DFT results

Task: estimate the DFT-r2SCAN result for NaNiNpS3 in Cmcm.
Answer: mean Bader basin volume (Na) 10.0 Å³, mean Bader basin volume (Ni) 12.7 Å³, mean Bader basin volume (Np) 19.1 Å³ and mean Bader basin volume (S) 28.7 Å³